Calculated properties

[LAK on r²SCAN geometries] amorphous mixed oxide of indium, gallium and zinc in the atomic proportions 1:1:2, Ga atom (bonded to 4 O; 3.05 Å from the defect) at interstitial H (charge -1; as a hydroxyl; nearest metals Ga at 2.3 Å, Zn at 2.4 Å, In at 3.0 Å, Ga at 3.1 Å and In at 3.1 Å) (remark: such values missed their lab check; a learned potential made the glass; it may ionize in a larger cell; metals trap two of the electrons, and in HSE06 such forms are almost never as stable as charge +1; the sign means little, as η is near 1): ⁷¹Ga quadrupole coupling constant (C_Q) = -13.8 MHz
[r²SCAN] oxygen-modified β-Si₃N₄(10-10) (formerly bare, 2 N substituted by 3 O, 0.8 per nm²), recoil ejection of Si from the surface, Si pushed directly away from the surface along its normal, 3 Si-N and 1 Si-O bonds holding it, 2.20 Å beneath the uppermost atom, 1.32 nm² cell at 0 K (remark: not checked against measurements): rigid dissociation energy for loss of neutral Si (no atoms relaxed) = 16.85 eV
[HSE06 on r²SCAN geometries] amorphous In-Ga-Zn oxide (In:Ga:Zn = 3:2:1), O atom (bonded to 1 In and 2 Ga; 3.23 Å from the defect) at an O vacancy holding one H (charge -1; as H on metal; the missing O was bonded to 2 In, 1 Ga and 1 Zn; nearest metals Ga at 2.1 Å, In at 2.1 Å, Zn at 2.5 Å, In at 2.5 Å and In at 3.6 Å) (remark: such values missed their lab check; a learned potential made the glass; metals trap two of the electrons, and in HSE06 such forms are almost never as stable as charge +1; includes a lasting rearrangement of the glass; the sign means little, as η is near 1): ¹⁷O quadrupolar coupling constant C_Q = 4.00 MHz
[r²SCAN+rVV10//rev-vdW-DF2] RhF₆* on Al-precovered Rh(111), 11.9 Al nm⁻², periodic surface cell of 1.01 square nanometres (remark: the same calculation in rev-vdW-DF2 missed its lab check on clean surfaces; it may split as it lands; the search may have missed a lower arrangement of the layer; the slab's lower magnetic state isn't used): energy of adsorption (negative = exothermic) = -9.41 eV